According to HSE06 on r2SCAN geometries, an O atom (bonded to 1 Ga and 3 Zn; 2.92 Å from the defect) at an O vacancy with one H 2.2 Å away (charge -1; as H on metal; the missing O was bonded to 1 Ga and 3 Zn; the metals nearest to the vacant site are Ga at 1.5 Å, Zn at 1.7 Å, Zn at 1.8 Å, Zn at 2.0 Å and Ga at 3.3 Å) in amorphous Ga-Zn oxide (Ga:Zn = 1:1) (remark: such values missed their lab check; a learned potential made the glass; metals trap two of the electrons) has a ¹⁷O QCC (C_Q) of 2.24 MHz.